DFT results

## Al2Ge4O11 (P-1)
r²SCAN+D3(BJ) results
effective mass of electrons: 0.44 m₀

## rhombohedral ordered Zn0.5Cd0.5Ga0.5Al1.5O4 (R3m, no. 160), (0001) in-plane biaxial strain of +1.5%
r2SCAN results
minimum optical phonon frequency ω_min at the Γ point (imaginary modes negative): 149.1 cm-1